Calculated properties

formula  space group  case  theory  remark  result  observed
Mg3ZnIn2P2N8  P1  -  r2SCANh  -  calculated direct gap E_g,dir 3.014 eV  -
diiron silicide  P-3m1  biaxial ε_∥ = -0.5%, (0001) plane  r2SCAN meta-GGA  -  magnetization M 0.68 μ_B/atom  -
YLu2Sc3Pd6  Immm  ε_[001] = -1%, uniaxial  r2SCAN meta-GGA  -  largest Y–ligand distance in the first coordination shell 2.953 Å; average strain perpendicular to the loading direction 0.354 %  -
YSb2O4Cl  P4/mmm  -  HSE06 hybrid DFT  -  calculated direct gap E_g,dir 2.366 eV  -
Ni9InSn2  P4/mmm  -  MACE-MPA-0 (machine-learned potential)  -  V/N 12.9 Å³/atom  -
IrPt4Ag3  P3m1  biaxial ε_∥ = +0.5%, (0001) plane  DFT (PBEsol)  doubtful  largest single-site spin moment (m_max) 0.140 μB  -
ScGa2AlN4  Pm  strained +4.5% in shear between [100] and [010]  DFT-LDA  doubtful  hole conductivity effective mass (directional harmonic mean) 0.738 m0  -
Ga3AlPBi3  Pmm2  -  PET-MAD-S 1.6 (machine-learned potential)  without LO-TO splitting  highest Γ-point phonon frequency 346 1/cm  -
ordered Mo0.5W0.5B2  R3m  -  LAK  doubtful: it includes the strain energy of another functional's geometry  configurational energy relative to the ordered R-3m structure containing 14% unlike pairs -0.467 meV per atom  -
Ba2RuHgN  P4/mmm  -  DFT-LDA  -  minimum optical phonon frequency ω_min at the Γ point (imaginary modes negative) 19.01 1/cm  -
Ba5Bi2OTe  P4/mmm  -  MACE-MPA-0 (machine-learned potential)  -  K_0 30 GPa  -
silver tetracyanoborate  P-43m  +1.6% biaxial (001) strain at constant perpendicular cell length  DFT (PBEsol)  -  onset energy of strong light absorption (abs. coeff. 10/μm) 4.222 eV; R(589 nm) 7.565 %; 589 nm refractive index 1.759; optical constant k at λ = 589 nm 0.000; 193 nm refractive index 2.123; optical constant k at λ = 193 nm 0.108  -
carbonyl sulfide  R3m  -  r2SCAN+D3(BJ)-ATM  -  calculated energy band gap 5.12 eV  -
Cr2Fe5Ni  I4/mmm  -  MEAM (force field)  -  V/N 11.7 Å³/atom  -
Tl2WBr6  Fm-3m  -  DFT (PBEsol)  without LO-TO splitting  highest Γ-point phonon frequency 222 1/cm  -
In6GaP7  R3  -  r2SCAN meta-GGA  -  formation energy per atom -0.39 eV atom⁻¹  -
Cr9Ir  C2/m  -  DFT (PBEsol)  doubtful  formation energy per atom 0.02 eV atom⁻¹  -
Si7C  Pm  +1% biaxial strain in the (100) plane  r2SCAN meta-GGA  -  V/N 17.6 Å³/atom  -
V2Mn  I4/mmm  -  TPSS  -  DOS near E_F (about ±0.2 eV) 0.490 states/eV per atom; ⟨v_F⟩ 5.020 10⁵ m/s  -
BaSr2Ti3O9  P-3m1  +2.4% uniaxial strain along [11-20], other dimensions held  SevenNet-0 (machine-learned potential)  -  strain energy per atom 6.445 meV per atom; tension-positive uniaxial stress 6.726 GPa  -
Cu2MoO4  Fd-3m  -  r2SCAN meta-GGA  -  average electron effective mass 1.24 m0  -
CoGe4  P3121  -  BEEF-vdW  -  calculated energy band gap 0.00 eV  -
Ga4Al4P5As3  Pmm2  -  BLYP  doubtful: it includes the strain energy of another functional's geometry  formation energy per atom -0.59 eV atom⁻¹  -
AuS2Br  C2221  -  HSE06+D3  -  lattice parameter a 8.382 Å; lattice constant b 11.62 Å; unit-cell parameter c 4.436 Å; mass density 5.240 g/cm³; average nearest-neighbor distance ⟨d_NN⟩ 2.191 Å  -
Zr3CrSi4C8  P1  -  WC  doubtful: it includes the strain energy of another functional's geometry  formation energy per atom 0.02 eV atom⁻¹  -
Ca2TiSnO6  Fm-3m  -  r2SCAN+rVV10  doubtful  average electron effective mass 2.25 m0  -
Hf4ZrS9Te  P3m1  -  vdW-DF  -  DOS near E_F (about ±0.4 eV) 0.168 states/eV per atom  -
V7Ru  I4/mmm  -  DFT (PBEsol)  without LO-TO splitting  highest Γ-point phonon frequency 307 1/cm  -
TiCrAs2  Pmc21  -  WC  -  magnetization M 0.56 μ_B/atom  -
GeBi2Se2Te2  R-3m  -  GFN1-xTB (tight binding)  doubtful: it relaxed to a cell whose proportions differ from the given one's by over 8%  V/N 25.1 Å³/atom  -
ScTi3P2  I4mm  -  DFT (PBEsol)  -  formation energy per atom -1.17 eV atom⁻¹  -
rocksalt mercury selenide  -  pressure: 6 GPa  HSE12s  -  calculated energy band gap 0.00 eV  HgSe (F-43m) at ambient pressure: band gap 0.0 eV (zero-gap material)